* gas-phase reaction Ru(allyl)2(CO)2 + NH3 → Ru(allyl)(NH2)(CO)2 + propene: ωB97M(2)//PBE0-D3(BJ) (remark: not checked against measurements; the saddle lies below the separated products; the barrier from the reactants' complex may be much higher) single-step enthalpy of the transition state relative to separated reactants at 298 K 77.5 kJ/mol
* RuSi (space group Pm-3m, No. 221), Si randomly substituted for Ru, c = 2.8/100 per lattice site, or 6% relative to Ru sites only: GGA-PBEsol d_min(Ru–Ru) 2.86 Å, shortest Ru–Si distance 2.34 Å, d_min(Si–Si) 2.33 Å
* amorphous In2O3, O atom (bonded to 3 In; to 4 In without the defect; 2.82 Å from the defect) at an O vacancy holding one H (charge +1; as H on metal; the missing O was bonded to 3 In; nearest metals In at 2.0 Å, In at 2.2 Å, In at 2.5 Å, In at 3.2 Å and In at 3.7 Å): HSE06 on r2SCAN geometries (remark: such values missed their lab check; a learned potential made the glass) ¹⁷O quadrupolar coupling constant C_Q 5.07 MHz
* alpha-quartz SiO2 (space group P3221), Pd on Si's site, net spin 1 μB at charge -1 and 0 μB at charge -2, in a metastable form at charge -1: r²SCAN (remark: a lower state was found; such energies were too low in their lab check) classical (Franck-Condon) emission energy for radiative electron capture at charge -1 1.19 eV, vertical absorption energy for exciting an electron from the defect at charge -2 to the conduction band 3.45 eV, vertical PL energy, valence band hole captured by the defect at q = -2 3.16 eV, vertical optical ionization energy, hole to the valence band, initial charge state -1 5.42 eV
* beta-Ga2O3 (space group C2/m), Sn on Ga's site, octahedral Ga site, charge +1, no free-carrier scattering, 1e20 defects/cm³, averaged over directions: HSE06 (partly with r2SCAN force constants) + T-matrix and Boltzmann transport (remark: the same calculation in r2SCAN missed its lab check on dopants that give free carriers; the defect's scattering is probably a little low) κ_lat at room temperature with boundary scattering (L = 20 nm) 5.41 W m⁻¹ K⁻¹, κ_lat at room temperature with boundary scattering (L = 100 nm) 8.59 W m⁻¹ K⁻¹, κ_lat at room temperature with boundary scattering (L = 1000 nm) 12.8 W m⁻¹ K⁻¹
* Ru (space group P6_3/mmc, No. 194), free-standing (0001) slab, 1.07 nm thick,, 5 atomic layers thick, top surface covered by an ordered hydrogen overlayer at 7.9 atoms nm⁻²: r²SCAN (remark: this method missed its lab check on elements' work functions) (Φ_top + Φ_bottom)/2 5.00 eV
* MnCl + O channel of gas-phase MnOCl dissociation: CCSD(T)//ωB97X-D3(BJ) (remark: not checked against measurements) BDE(0 K) 3.95 eV
* substrate-free ZrO2 film 8 cation layers thick, cut parallel to the (112) plane of the tetragonal P42/nmc crystal, surface cell repeated 1 by 2, nothing adsorbed, indexed using cell edges of 3.6, 3.6 and 5.2 Å: r2SCAN+rVV10 (remark: not checked against measurements; it may have no barrier to the lower form; only metastable) average bond length d_avg of O coordinated to 2 metal atoms at the surface with higher E_vac 2.01 Å, mean atoms-in-molecules (AIM) charge per O atom bonded to 2 cations at the face whose vacuum level lies higher -1.25 e, average bond length d_avg of O coordinated to 3 metal atoms at the surface with higher E_vac 2.15 Å, mean atoms-in-molecules (AIM) charge per O atom bonded to 3 cations at the face whose vacuum level lies higher -1.32 e
* NbNiAs2 (space group Pnma, No. 62), r2SCAN-relaxed structure, b < a < c: r2SCAN + spin-orbit coupling G/A (ballistic) across (111) 0.313 ×10¹⁵ S/m²
* ScN (space group Fm-3m, No. 225), shear displacement of 1/6[-1-12] across the (111) slip plane: r²SCAN magnitude of the slip vector 1.836 Å
* W(CH2)(CH3)5 adsorbed on the Si-terminated (112) surface of tetragonal WSi2: r2SCAN+rVV10//rev-vdW-DF2 (remark: the same calculation in rev-vdW-DF2 missed its lab check; some starts fell apart, so it may be short-lived) formation energy E_f with respect to solid tungsten and gaseous CH4 and H2 6.31 eV
* the aqueous conversion of [Ga(C3H2O4)(OH)(H2O)3] (octahedral, singlet, ligand bound by 2 carboxyl O) to [Ga(C3H2O4)(OH)(H2O)2] (trigonal bipyramidal, singlet, ligand bound by 2 carboxyl O), balanced by liquid water; ligand, in any protonation state: malonate: ωB97M-V/SMD//B3LYP-D4 with no outer waters (remark: not checked against measurements) ΔG⦵ at 25 °C 4.9 kJ/mol
* amorphous Si3N4 with 4.3 NH2 and 4.3 NH per nm², MoO2Cl2 adsorbed on a full inhibitor layer of benzotriazole (bound by benzotriazole + NH2* → C6H4N3* + NH3; 3.4 per nm²), less one molecule per cell,, 1.16 nm² cell: rev-vdW-DF2//r2SCAN+rVV10 (remark: not checked against measurements; one patch of a glass that a learned potential made; the slab has a lower form) E_ads of the molecule (negative = bound) -1.01 eV
* Mo (space group Im-3m, No. 229), free-standing (100) slab, 0.63 nm thick,, 4 atomic layers thick, top surface covered by an ordered nitrogen overlayer at 10.1 atoms nm⁻²: r²SCAN (remark: magnetic here, unlike the bulk, perhaps spuriously) N height above the topmost atom of the film 0.27 Å, d_min(N_ads–Mo) 2.03 Å
* Ni2Al3 (space group P-3m1, No. 164), exactly stoichiometric: RPBE + transition-state theory with r2SCAN vibrations (remark: the same calculation in r2SCAN missed its lab check on diffusion in compounds; leaves out a mechanism that could be faster; a lower path may exist) Arrhenius activation energy of the c-axis mass-transport diffusion coefficient of Al (not the tracer coefficient) at 300 °C 3.45 eV, lg D of Al parallel to c at 100 °C, mass-transport diffusivity rather than tracer diffusivity, D in cm² s⁻¹ -46.9, lg D of Al parallel to c at 300 °C, mass-transport diffusivity rather than tracer diffusivity, D in cm² s⁻¹ -30.7, lg D of Al parallel to c at 400 °C, mass-transport diffusivity rather than tracer diffusivity, D in cm² s⁻¹ -26.1
* fcc Ir Σ83(119)[1-10] STGB: r²SCAN largest interstitial site radius, taken to the nearest atomic centre rather than the atom's surface 2.26 Å
* Si, aluminum interstitial (Al(i)), charge +1, Td symmetry, atom: the defect's Al, with 10 Si as neighbours: HSE06 at r2SCAN's lattice Einstein wavenumber ν̃_E in the stiffest direction with the remaining atoms held fixed (supercell of 64 sites, one k-point) 285 1/cm
* B2 NiAl, scandium at the aluminum position (ScAl): r²SCAN (remark: not checked against measurements) relaxation volume 7.4 Å³, formation energy sensitivity to equibiaxial tensile strain in the (001) plane, ∂E_form/∂ε -59 meV/%, slope of defect formation energy vs. axial tensile strain, uniaxial stress in the [100] direction -18 meV/%
* N_O in amorphous In-Ga-Zn-O (In:Ga:Zn = 1:4:1), charge -1, as a nitride ion, with N bonded to Ga at 1.97 Å, Ga at 1.99 Å, Zn at 2.01 Å, In at 2.32 Å: r²SCAN (remark: a learned potential made the glass) harmonic frequency of the defect's highest localized mode with the host clamped 602 1/cm, Bader charge of that N -1.57 e
* amorphous Ga-Zn-O with Ga:Zn = 1:5, O atom (neighbours Ga at 1.82 Å (which has 4 O), Zn at 1.95 Å (3 O), Zn at 1.99 Å (4 O); 2.47 Å from the defect) at an O vacancy (charge +1; the missing O was bonded to 1 Ga and 3 Zn; nearest metals Zn at 1.4 Å, Zn at 2.1 Å, Zn at 2.2 Å, Ga at 2.3 Å and Zn at 3.4 Å): r²SCAN (remark: not checked against measurements; a learned potential made the glass; this form is never the stable one in HSE06) isotropic hyperfine interaction constant of the ¹⁷O nucleus -29.4 MHz, principal ¹⁷O hyperfine coupling constant of smallest magnitude -21.9 MHz, principal value of A(¹⁷O) with the second-largest magnitude -22.0 MHz, ¹⁷O hyperfine tensor eigenvalue of greatest magnitude -44.2 MHz
* the reaction MoOBr2* → MoBr2* + O* on Si-terminated Mo5Si3(110): RPBE//rev-vdW-DF2 (remark: the saddle has no imaginary mode on a rigid slab; the barrier may be too low, as DFT didn't follow the whole path; the top lies below the separated reactants or products) reaction barrier measured from the adsorbed reactant -0.07 eV
* clean copper (111) surface, reaction RuO4 → RuO4* (between the inhibitors) at a full inhibitor layer of trichloro(propyl)silane (bound by Si(nPr)Cl3 → SiC3H7Cl2* + Cl*; 2.0 per nm²), 1.48 nm² surface unit cell: optB88-vdW//r2SCAN+rVV10 (remark: not checked against measurements; the inhibitors move aside, over an unknown barrier) reaction energy with the products still adsorbed, referenced to the separated reactants -3.25 eV
* amorphous InGaZnO4, O atom (bonded to 2 Ga and 1 Zn; 3.26 Å from the defect) at interstitial H (charge +1; as a hydroxyl; nearest metals In at 2.6 Å, In at 2.6 Å, In at 2.8 Å, Ga at 3.3 Å and In at 3.3 Å): r²SCAN (remark: such values missed their lab check; a learned potential made the glass) ¹⁷O quadrupolar coupling constant C_Q 5.99 MHz, asymmetry parameter η of the electric field gradient tensor 0.08
* amorphous HfO2 surface with an OH density of 6.7 nm⁻², H2O adsorbed on a full inhibitor layer of methoxytrimethylsilane (bound by SiMe3(OMe) + H* → SiC3H9* + CH4O; 2.5 per nm²), A = 1.19 nm², P = 10 Pa: transition-state theory on rev-vdW-DF2//r2SCAN+rVV10 (remark: r2SCAN+rVV10 missed its lab check on layers' densities and losses; one patch of a glass that a learned potential made) log10 of the equilibrium site occupancy (fraction of sites) by the intact molecule at 250 °C, neglecting reactions -4.6